First-principles data

* Cs6OBr4 in R-3c, +1.6% biaxial strain in the (0001) plane: DFT (PBE) calculated energy gap 1.8 eV
* Al3Te4 in Fd-3m: DFT (PBEsol) calculated energy gap 0.0 eV